{"formula": "2H-WSe2", "case": "chlorine interstitial defect (Cl_i), in the growth that favours it most", "xc": "r²SCAN+rVV10 with HSE06 band edges", "E_f(q = +1, EF = E_VBM) [eV]": 3.54, "E_f(q = -1, EF = E_VBM) [eV]": 3.94}